Simulation summary

Si(001)-(2×1) surface covered with adsorbed hydrogen, gain peak (mostly the Si-H stretch of SiH bonded to two Si) in the infrared difference spectrum (after less before, reacting groups only, field normal to the surface, 20 cm-1 line width) of the step H* + H* → H2(g) (with both atoms from the first of two neighbouring top atoms that aren't dimerised (SiH-H and SiH-H); each site atom also has an outer H), cell covering 2.4 square nanometres by r2SCAN+rVV10 (remark: the product may have lower forms) => ω_harm 2171 cm^-1
bare α-quartz SiO2(0001), closed by siloxane bridges, band of the umbrella of CH3 bonded to N (4 modes per cell) at the reacting site after the step Hf(NEtMe)4 → Hf(NEtMe)3* + NEtMe*, 1.4 nm² cell by r2SCAN+rVV10 (remark: such values missed their lab check in r2SCAN+rVV10; the product may have lower forms) => intensity-weighted band center in the harmonic approximation 1447 cm^-1, harmonic wavenumber with deuterium substituted for hydrogen 1112 cm^-1
β-Si3N4(0001) with 6.0 NH2 and 6.0 NH per nm², band of the antisymmetric deformation of CH3 bonded to Si (6 modes per cell) at the reacting site after the step N-H* + SiMe3Cl → N-SiMe3* + HCl, 1.5 nm² cell by r2SCAN+rVV10 (remark: such values missed their lab check in r2SCAN+rVV10; the product may have lower forms) => intensity-weighted band center in the harmonic approximation 1449 cm^-1, harmonic wavenumber with deuterium substituted for hydrogen 1046 cm^-1
m-HfO2, (N_O + In_Hf) complex, charge +4, at a 3-fold site of O, C1 symmetry, local vibrational mode: the 3rd highest of 3 by RPBE at r2SCAN's lattice (remark: its lab check passed, but had no case like this; the structure may be metastable in r2SCAN) => harmonic vibrational wavenumber 862 cm^-1